First-principles data

| crystal | space group | system | functional | remark | result |
|---|---|---|---|---|---|
| NiTaS2 (nickel tantalum sulfide) | No. 186 | without spin polarization | DFT (r2SCAN) | - | atomic volume 15.5 Å^3/atom |
| TiSbTe2 | No. 166 | - | r2SCAN+rVV10 | - | crystallographic density D_x 6.12 g/cm³; cohesive energy E_c 3.77 eV per atom; electronic density of states at the Fermi level N(E_F) 0.418 per eV per atom |
| Cs2SiTe3 | No. 12 | - | DFT (PBE) | - | enthalpy of formation -0.66 eV per atom |
| MgHfNi2H6 (magnesium hafnium nickel hydride) | No. 38 | - | DFT (r2SCAN) | the magnetic order is undecided | max. atomic moment 0.29 μB; magnetization 0.09 T; abs((N_↑ − N_↓)/(N_↑ + N_↓)) at E_F 34 %; energy change from FM to the most stable non-FM ordering 4 meV per magnetic atom |